Simulation summary

SG4 run on monoclinic Ga4Ta3NbO16 (C2, monoclinic) (remark: doubtful: it includes the strain energy of another functional's geometry) finished: enthalpy of mixing ΔH_mix from the P2/c end members GaTaO4 and GaNbO4 = -0.150 meV/atom